gas-phase ion-pair formation e⁻ + MoO2Et → Mo(O)Et⁺ (rearranged) + O⁻ + e⁻ by CCSD(T)//ωB97X-D3(BJ) (remark: not checked against measurements; some of this molecule's thresholds have a large triples correction; a ground state's spin is unsure) => 0 K thermochemical threshold energy 12.66 eV
gas-phase dissociative ionization e⁻ + TaCl4(OMe) → TaCl4⁺ + OCH3 + 2 e⁻ by PBE0-D3(BJ)//ωB97X-D3(BJ) (remark: not checked against measurements) => 0 K thermochemical threshold energy 11.05 eV
the gas-phase dissociative ionization e⁻ + WOS2 → WS2⁺ + O + 2 e⁻ by B2GP-PLYP-D3(BJ)//ωB97X-D3(BJ) (remark: not checked against measurements; spin-contaminated) => 0 K thermochemical threshold energy 14.80 eV
H⁻ formation from gaseous SiH(NH2) by electron-induced ion-pair dissociation, leaving Si(NH2)⁺ by ωB97M-V//ωB97X-D3(BJ) (remark: not checked against measurements) => 0 K thermochemical threshold energy 9.11 eV
gas-phase electron-impact dissociative ionization e + GeF2(OH) → GeF2⁺ + OH + 2e by PBE0-D3(BJ)//ωB97X-D3(BJ) (remark: not checked against measurements) => 0 K thermochemical threshold energy 13.36 eV
process ReO(g) + e⁻ → Re(g) + O⁺(g) + 2e⁻ by r2SCAN-D4//ωB97X-D3(BJ) (remark: not checked against measurements; a ground state's spin is unsure; lacks the spin-orbit correction) => 0 K thermochemical threshold energy 19.20 eV
the gas-phase dissociative electron attachment e⁻ + SiFClI2 → SiClI2⁻ + F by PBE0-D3(BJ)//ωB97X-D3(BJ) (remark: not checked against measurements) => 0 K thermochemical threshold energy 2.97 eV
gas-phase dissociative ionization e⁻ + PH2(SiMe3) → PH(SiMe3)⁺ (rearranged) + H + 2 e⁻ by CCSD(T)//ωB97X-D3(BJ) (remark: not checked against measurements) => 0 K thermochemical threshold energy 10.72 eV
reaction SbOF3(g) + e⁻ → SbF3⁺(g) + O(g) + 2e⁻ by CCSD(T)//ωB97X-D3(BJ) (remark: not checked against measurements) => 0 K thermochemical threshold energy 14.06 eV
the gas-phase dissociative ionization e⁻ + Rh(CO)(PH3) → Rh(CO)⁺ + PH3 + 2 e⁻ by ωB97M-V//ωB97X-D3(BJ) (remark: not checked against measurements) => 0 K thermochemical threshold energy 9.01 eV
gas-phase dissociative electron attachment e⁻ + SiPh(OMe)2 → Si(OMe)2 + Ph⁻ by PBE0-D3(BJ)//ωB97X-D3(BJ) (remark: not checked against measurements) => 0 K thermochemical threshold energy 1.32 eV
the gas-phase dissociative electron attachment e⁻ + Rh(O)H → RhO⁻ + H by ωB97M-V//ωB97X-D3(BJ) (remark: not checked against measurements) => 0 K thermochemical threshold energy 1.25 eV